Computed values

When MoSeTe in P3̄m1 (-2.4% equibiaxial strain in (0001)) is calculated with rev-vdW-DF2, the perpendicular strain ε⊥ along the (0001) normal is 1.202 %.
When TaNbC2 in Pmmn is calculated with GGA-PBE, the calculated electronic band gap is 0.00 eV.